Calculated properties

B$_{3}$P$_{2}$Sb [Imm2, #44] by AFQMC → E$_{coh}$ per atom 4.808 eV/atom
MgCd3F8 [Immm] by DD-RSH-CAM → calculated min. direct gap 9.735 eV
W [Im-3m], +1% uniaxial strain along [111], other dimensions held by HSE06 → near-Fermi-level density of states (DOS, window half-width ≈ 0.2 eV) 0.299 states/eV per atom, average Fermi velocity 9.636 10⁵ m/s
PtS$_{6}$SnTi [R3, #146], under 2 GPa by r2SCAN0 → calculated energy gap 2.00 eV
LiSc2TaO6 [R3], +1.5% biaxial strain in the (0001) plane by HSE06 → calculated min. direct gap 5.974 eV, total energy per atom referenced to zero strain 5.320 meV/atom, average in-plane stress (tensile positive) 4.825 GPa
Al$_{2}$GaPd$_{2}$ [P$\bar{3}$m1, #164] by optB88-vdW → cell volume per atom 16.5 Å3/atom
CdHg$_{3}$S$_{5}$Sn [R3m, #160] by GGA-PBEsol → cell volume per atom 26.5 Å3/atom
Sc3YO6 [R-3] by HSE06+BSE → electron–hole binding energy of the lowest direct excitonic state 0.670 eV, excitation energy of the lowest-lying bright excitonic state 5.257 eV, refractive index at 589 nm including excitonic effects 2.125